DFT results

According to v2-sregTM, AgCO3 [R-3c] has a density of states N(E) averaged over approximately EF ± 0.2 eV of 0.512 states/eV per atom.
According to PBEsol, Pt2NbGe2 [I4/mmm] has a density of states N(E) averaged over approximately EF ± 0.2 eV of 0.960 states/eV per atom.
According to PBEsol, VPtSSe3 [P3m1] has a density of states N(E) averaged over approximately EF ± 0.2 eV of 0.466 states/eV per atom, a spin polarization ratio near the Fermi energy of 75.38 % and a largest atomic spin magnetic moment of 1.666 μB.
According to PBEsol, Sn2C5Si [Pmm2] has a density of states N(E) averaged over approximately EF ± 0.2 eV of 0.282 states/eV per atom.
At the HSE06 level, Cu3Au-type PtCu3 (uniaxial ε_[110] = +3%, ε⊥ = 0) shows a density of states N(E) averaged over approximately EF ± 0.2 eV of 0.248 states/eV per atom, a strain-induced change in total energy of 8.560 meV atom⁻¹ and a σ_uniaxial (tensile > 0) of 6.780 GPa.
At the r2SCAN level, BaLaO [P4/nmm] shows a density of states N(E) averaged over approximately EF ± 0.2 eV of 1.159 states/eV per atom.
At the vdW-DF-cx level, Ni3P2 [P-4m2] (with the lattice vectors of Rh3P2) shows a density of states N(E) averaged over approximately EF ± 0.2 eV of 0.756 states/eV per atom.
At the r2SCAN level, Nb5Fe [C2/m] shows a density of states N(E) averaged over approximately EF ± 0.2 eV of 0.779 states/eV per atom, a spin polarization ratio near the Fermi energy of 3.30 % and a largest atomic spin magnetic moment of 1.697 μB.